DFT results

Crystal & Symmetry & Case & Functional & Remark & Result \\
\hline
thermal ALD of Ir on Ir(111) from Ir(EtCp)(chd), then chd & - & doses: 10 Pa for 2 s then 100 Pa for 10 s, with 5 s purges, chd: 1,3-cyclohexadiene & a mean-field microkinetic model on r²SCAN+rVV10//rev-vdW-DF2 (worse than guessing on published processes) & this model missed its lab check; the model has no sink for the precursor's carbon, so any that stays limits growth; no growth of Ir; that may be false, as this functional puts deposition too far uphill; not yet steady & net Ir gain per ALD cycle at a substrate temperature of 300 °C 0.0076 atoms/nm² \\
a-InGaZnO (In:Ga:Zn = 5:1:6) & - & In atom (neighbours O at 2.09, 2.10 and 2.13 Å; nearest metal Zn at 3.06 Å; 2.38 Å from the defect) with the most spin in its sphere at an O vacancy holding two H (charge +1; as one H on metal and a hydroxyl; the missing O was bonded to 2 In and 1 Ga; nearest metals Ga at 1.9 Å, In at 2.4 Å, In at 2.5 Å, Zn at 3.2 Å and Zn at 3.7 Å) & LAK on r²SCAN geometries & not checked against measurements; a learned potential made the glass; the isotropic part lacks core polarization; this form is never the stable one in HSE06 & ¹¹⁵In Fermi contact hyperfine coupling 6786 MHz; ¹¹⁵In hyperfine coupling tensor principal component (smallest in magnitude) 6671 MHz; ¹¹⁵In HFCC (intermediate-magnitude principal component) 6676 MHz; ¹¹⁵In A-tensor principal value (largest by absolute value) 7011 MHz \\
amorphous InGaZnO$_4$ with a low mass density of 5.24 g cm⁻³ & - & H on metal at an O vacancy holding two H (charge +2) & r2SCAN & such values missed their lab check, which had only other elements; a learned potential made the glass; some sites include a lasting rearrangement of the glass & mean magnitude of the ²H quadrupolar coupling constant C_Q over 8 sites 0.068 MHz; ²H nuclear quadrupole coupling constant C_Q (absolute value, minimum over 8 sites) 0.050 MHz; max. absolute ²H QCC (C_Q, 8 sites) 0.078 MHz; standard deviation (1σ) of the magnitude of the ²H quadrupolar coupling constant C_Q over 8 sites 0.010 MHz \\
gas-phase dissociation Ru(C4H6)(CO)3 → Ru(CO)3 + 1,3-C4H6 & - & ligand: butadiene & r²SCAN-D4//ωB97X-D3(BJ) & not checked against measurements & bond strength (BDE, 0 K) 2.75 eV \\
cubic As1 Ga1 & F-43m & P on As's site at the antiphase boundary on (110), after in-plane sliding from the ideal configuration, defect charge 0, with respect to the same defect in the bulk & r²SCAN (VASP) & not checked against measurements; the reference site may not be converged & site energy at 1.1 Å from the fault center with 1 As and 3 Ga neighbors 0.028 eV; site energy at 3.0 Å from the fault center with 4 Ga neighbors -0.023 eV; site energy at 5.0 Å from the fault center with 4 Ga neighbors 0.004 eV; site energy at 7.0 Å from the fault center with 4 Ga neighbors -0.015 eV \\
gas-phase reaction AlMe2(OiPr) + NH3 → AlMe2(NH2) + iPrOH & - & - & ωB97M-V//PBE0-D3(BJ) & not checked against measurements; the saddle lies below the separated products; the reactants first form a complex; the barrier from the reactants' complex may be much higher & one-step enthalpic barrier at 298 K, measured from the isolated reactants -25.1 kJ mol⁻¹; ΔG^‡ at 298 K, 1 bar for one step, referenced to isolated reactants 24 kJ mol⁻¹; ΔG^‡ at 500 K, 1 bar for one step, referenced to isolated reactants 57 kJ mol⁻¹; ΔG^‡ at 700 K, 1 bar for one step, referenced to isolated reactants 88 kJ mol⁻¹ \\
amorphous HfO$_2$ with 6.7 OH/nm² & - & reaction O-H* + HfCp(NMe2)3 → O-Hf(C5H5)(NMe2)2* + HNMe2 (HfCp(NMe2)3 = (cyclopentadienyl)tris(dimethylamido)hafnium) at a full inhibitor layer of trichloro(propyl)silane (bound by Si(nPr)Cl3 + H* → SiC3H7Cl2* + HCl; 2.5 per nm²), less one molecule per cell,, supercell area of 1.19 nm² & HSE06-D3(BJ)//r²SCAN+rVV10 & not checked against measurements; a surface atom is drawn up, over an unknown barrier; one patch of a glass that a learned potential made & ΔE$_{rxn}$ (separated reactants → adsorbed products) -0.65 eV; reaction energy to the fully separated products, referenced to the separated reactants -0.20 eV \\
4H-SiC(0001) covered with H & - & reaction H* + H* → H2(g) (recombinative desorption) at two neighbouring top atoms (Si-H and Si-H), surface supercell of 0.98 nm² & rev-vdW-DF2//r²SCAN+rVV10 & r2SCAN+rVV10 missed its lab check on barriers; a spin crossing wasn't calculated; a structure isn't fully relaxed; its electronic state is in doubt & reverse barrier from the adsorbed products -0.02 eV \\
the reaction SiHOC(CH3)(CHC(CH3)(O))* → SiOC(CH3)(CHC(CH3)(O))* + H* on Ni/Si-terminated NiSi(111) & - & - & harmonic transition-state theory on r²SCAN+rVV10//rev-vdW-DF2 & the same calculation in rev-vdW-DF2 missed its lab check on barriers; the surface itself rearranges; the saddle has no imaginary mode on a rigid slab; the saddle is mainly another motion than the bond's breaking & log10 of the reverse rate constant in s⁻¹ at 300 °C, per site at unit coverages 4.1 \\
clean (111) surface of copper & - & reaction RuCp2 → C10H9Ru* + H* (by C-H scission; RuCp2 = bis(cyclopentadienyl)ruthenium) at a full inhibitor layer of pyridine (bound by pyridine → C5H4N* + ½ H2; 4.7 per nm²), less one molecule per cell,, supercell area of 1.48 nm² & r²SCAN+rVV10 & not checked against measurements & energy of the transition state with respect to the separated reactants 1.16 eV; activation barrier from the adsorbed state 1.87 eV; transition-state destabilization by the inhibitor (positive if raised), inhibited minus uninhibited surface at their respective best sites 0.94 eV; ΔE$_{rxn}$ (separated reactants → adsorbed products) 0.38 eV \\
β-Si$_3$N$_4$ & - & boron dopant on a silicon site neighboring the nitrogen vacancy ($\mathrm{B_{Si}}$–$\mathrm{V_{N}}$), charge 0, Cs symmetry, local vibrational mode: the only one, mainly a stretch of N-B & r2SCAN & may lie within the host's longitudinal optical band & wave number within the harmonic approximation 1171 cm⁻¹; harmonic LVM frequency for ¹⁰B instead of ¹¹B at the defect B site 1201 cm⁻¹; harmonic LVM frequency for ¹⁵N instead of ¹⁴N at one nitrogen located 1.47 Å from the defect boron 1161 cm⁻¹ \\
bare TiN(100) & - & surface Ti atom (bonded to 5 N, and to O of the adsorbate; 0.1 Å above the adsorbate-free surface's top heavy atom) beside intact adsorbed NO, coverage 0.86 per nm² & RPBE ΔSCF on r²SCAN+rVV10 geometries & its lab check passed, but had no case like this; its calibration, in a metal, may not carry over & Ti 2p3/2 core-electron binding energy (CEBE) from E$_F$ on a scale anchored to one measured line 455.20 eV \\
tetragonal Ca1 Ir1 Si3 & I4mm & structure optimized with r2SCAN & r²SCAN+SOC + Boltzmann transport with a constant relaxation time & the same calculation in r2SCAN missed its lab check on Hall coefficients for a constant mean free path & weak-field ordinary Hall coefficient at 295 K with the magnetic field along the a axis 3.08 ×10⁻¹⁰ m³/C; ordinary weak-field Hall coefficient at 295 K with the field along the c axis (negative for electron-like carriers) -1.15 ×10⁻¹⁰ m³/C; ordinary ⟨R$_H$⟩ (295 K, B → 0, orientation average) 1.67 ×10⁻¹⁰ m³/C \\
Si(OH)F$_2$-SiH$_3$ + CH3CO3H reaction (aqueous Si-Si oxidation, cluster model of Si) & - & 3 additional explicit water molecules, 1 M etchant, stepwise oxidation & ωB97M-V/C-PCM//B3LYP-D4 & this method missed its lab check; the change with temperature is unreliable & log10 of the Eyring rate constant per bond (s⁻¹) at 80 °C and 1 M etchant 1.2 \\
cubic C1 Ti1 & Fm-3m & slip by 1/2[1-10] on (110), normal strain of +3% across the plane (positive = tensile), σ$_⊥$ held at the resulting value and its work included & LDA on r²SCAN geometries & not checked against measurements & unstable stacking fault energy γ$_{usf}$ with relaxation only normal to the slip plane 2136 mJ/m² \\
the reaction TaF5* + AlCl2* → TaF4* + AlCl2F* on Al-terminated Al3Ta(110) & - & - & harmonic transition-state theory on rev-vdW-DF2 & this method missed its lab check on barriers & log10 of the forward rate constant in site⁻¹ s⁻¹ at 200 °C and unit coverages 11.9; log10 of the forward rate constant in site⁻¹ s⁻¹ at 300 °C and unit coverages 12.0; log10 of the forward rate constant in site⁻¹ s⁻¹ at 400 °C and unit coverages 12.1; log10 of the reverse rate constant in s⁻¹ at 300 °C, per site at unit coverages 4.3 \\